{"formula": "GaAs (gallium(III) arsenide)", "case": "iron at an interstitial site (Fe_{i}), charge +1, spin 3/2, about C3v symmetry, nucleus: As with 4 Ga at 2.39 to 2.46 Å, 5.01 Å from the atom with the most spin", "xc": "DD-PBE0 on HSE06 geometries", "quadrupole coupling eQVzz/h of ⁷⁵As [MHz]": 36.9, "net spin on the atom (in its Voronoi cell) [electrons]": 0.008}